Crystal  Theory  Remark  Result
Cd0.8125Mg0.1875S0.75Se0.25/Hg0.6875Cd0.3125S on InP(001)  HSE06 + spin-orbit coupling  -  conduction band step from Cd0.8125Mg0.1875S0.75Se0.25 to Hg0.6875Cd0.3125S -0.986 eV; valence band step from Hg0.6875Cd0.3125S to Cd0.8125Mg0.1875S0.75Se0.25 -0.428 eV; calculated bandgap of Cd0.8125Mg0.1875S0.75Se0.25 2.227 eV; calculated bandgap of Hg0.6875Cd0.3125S 0.813 eV
tetragonal cadmium germanium arsenide (100)/cubic cadmium sulfide (100) junction, fit 2  r2SCAN+rVV10  -  work of separation 1.73 J m-2; closest atomic contact across the interface 2.34 Å; potential step due to the interface dipole -1.66 eV
hexagonal lanthanum(0001)/hexagonal molybdenum disulfide (0001) junction  r2SCAN+rVV10  this method failed a lab check: work of separation  work of separation 1.44 J m-2
tetragonal CoPt(100)/orthorhombic silver(III) oxide (110) junction  r2SCAN+rVV10  this method failed a lab check: work of separation  work of separation 4.71 J m-2
a-Si0.8Al0.2O0.76N0.76/Si3Ge gate stack  dielectric-dependent PBE0  a learned potential made the glass; this method failed its lab check  calculated gate dielectric bandgap 6.114 eV
titanium monosilicide on a silicon(001) substrate, with interfacial Mg  r2SCAN meta-GGA  -  interfacial energy 1.49 J m-2
Pm-3m LaPd3(111) on P63/m Si3N4(10-10)  r2SCAN+rVV10  this method failed a lab check: work of separation  work of separation 2.35 J m-2
cubic Mo3Ga(100)/tetragonal platinum(II) sulfide (101) junction  r2SCAN+rVV10  -  minimum distance across the interface d_min 2.26 Å; interfacial dipole shift -1.21 eV
bilayer Nb3SBr7  r2SCAN+rVV10  this method failed a lab check: normal stiffness  normal traction–separation stiffness 54.1 GPa/nm
hexagonal yttrium fluorosulfide (0001)/trigonal titanium disulfide (0001) junction  r2SCAN+rVV10  -  work of separation 0.20 J m-2; minimum distance across the interface d_min 2.82 Å; interfacial dipole shift 1.20 eV
amorphous SiO2/largely crystalline HfO2 with a mixed oxide layer of 75% Zr and 25% Ca  r2SCAN meta-GGA  a learned potential made the glass  Vth shift -0.308 V; extra thickness 2.509 Å; energy relative to the crystalline oxide, normalised per cation 0.098 eV
R-3m CuRhO2(01-12) on P4/nmm BaZrN2(001)  r2SCAN+rVV10 with HSE06 band edges  -  valence band step from BaZrN2 to CuRhO2 -0.70 eV; conduction band step from BaZrN2 to CuRhO2 -0.40 eV
cubic scandium trialuminide (110)/tetragonal copper indium sulfide (110) junction  r2SCAN+rVV10  -  minimum distance across the interface d_min 2.46 Å; interfacial dipole shift -1.24 eV
Cm AlGa3N4(010) [wurtzite (11-20)] on P63/mmc MoSe2(0001)  r2SCAN+rVV10 with HSE06 band edges  -  valence band step from MoSe2 to AlGa3N4 -0.96 eV; conduction band step from MoSe2 to AlGa3N4 1.38 eV
interface between Mo3Co and a-Al2O3  r2SCAN with HSE06 band edges  a learned potential made the glass; doubtful  barrier height ΦBp 4.285 eV
orthorhombic bismuth sulfide (100)/orthorhombic gadolinium orthogallate (001) junction  r2SCAN+rVV10 with HSE06 band edges  4f levels left out  valence band step from GdGaO3 to Bi2S3 1.37 eV
amorphous SiO2/largely crystalline HfO2 with a mixed oxide layer of 75% Ta and 25% Dy  r2SCAN meta-GGA  a learned potential made the glass  Vth shift -0.129 V; extra thickness 3.138 Å; energy relative to the crystalline oxide, normalised per cation 0.031 eV
Hf5Si3 on a gallium nitride (0001) substrate  r2SCAN with HSE06 band edges  this method failed its lab check  barrier height ΦBn 1.29 eV; barrier height ΦBp 1.86 eV
AlAs/In0.625Al0.375As0.1875P0.8125 on AlAs0.875P0.125(001)  HSE06 + spin-orbit coupling  -  conduction band step from AlAs to In0.625Al0.375As0.1875P0.8125 0.134 eV; valence band step from In0.625Al0.375As0.1875P0.8125 to AlAs -0.067 eV; calculated bandgap of AlAs 1.955 eV; calculated bandgap of In0.625Al0.375As0.1875P0.8125 2.022 eV
hexagonal nickel antimonide (0001)/monoclinic zirconium molybdate (20-1) junction  r2SCAN+rVV10  -  minimum distance across the interface d_min 1.80 Å; interfacial dipole shift -1.39 eV
rhombohedral molybdenum disulfide (0001)/tin selenide (100) (Pnma) junction  r2SCAN+rVV10 with HSE06 band edges  -  valence band step from SnSe to MoS2 -0.70 eV; conduction band step from SnSe to MoS2 -0.27 eV
cubic aluminum antimonide (110)/trigonal silica(01-11) junction  r2SCAN+rVV10  -  work of separation 0.70 J m-2; minimum distance across the interface d_min 1.74 Å; interfacial dipole shift -0.37 eV
InPSb (Sb content 18.75%)/HgMgS (Hg content 50%) (substrate: InP(110))  HSE06 + spin-orbit coupling  -  valence band step from Hg0.5Mg0.5S to InP0.8125Sb0.1875 1.326 eV; calculated bandgap of InP0.8125Sb0.1875 0.860 eV; calculated bandgap of Hg0.5Mg0.5S 1.898 eV
Fm-3m Rb2Te(110) on P21/m HfS3(001)  r2SCAN+rVV10  -  work of separation 0.29 J m-2; minimum distance across the interface d_min 3.53 Å; interfacial dipole shift -1.01 eV